Crystal, Space group, Case, Functional, Remark, Result
the gas-phase dissociative ionization e⁻ + GaHMe2 → GaMe2⁺ + H + 2 e⁻, -, -, B2GP-PLYP-D3(BJ)//ωB97X-D3(BJ), not checked against measurements, thermochemical threshold energy at 0 K 9.22 eV
bcc molybdenum (110) junction with an approximately 10 Å thick melt-quenched Ti₃SiN₄ film at the interface, -, "3 small samples computed, value for the lowest in energy, bottom layer written first and top layer last, close-packed atomic rows parallel", r²SCAN, a learned potential made the glass, net Bader charge per area of the lower Mo 5.1 e/nm²; net Bader charge per area of the Ti3SiN4 -9.8 e/nm²; net Bader charge per area of the upper Mo 4.6 e/nm²
Rh(acac)(cod) adsorbed on Rh(111), -, "acac: acetylacetonate, cod: 1,5-cyclooctadiene", detailed balance with unit sticking on rev-vdW-DF2, this method missed its lab check on binding energies, log10 of the desorption rate constant in s⁻¹ (200 °C) -8.6; log10 of the desorption rate constant in s⁻¹ (300 °C) -3.6; log10 of the desorption rate constant in s⁻¹ (400 °C) -0.1
Si2ON2, Cmc21, Nb on Si's site, HSE, -, "distance from the Nb atom to its nearest neighbour, O (charge +1) 1.84 Å; displacement of the Nb atom from the lattice site (charge +1) 0.11 Å; distance from the Nb atom to its nearest neighbour, O (charge 0) 1.87 Å; displacement of the Nb atom from the lattice site (charge 0) 0.22 Å; distance from the Nb atom to its nearest neighbour, O (charge -1) 1.92 Å; displacement of the Nb atom from the lattice site (charge -1) 0.30 Å"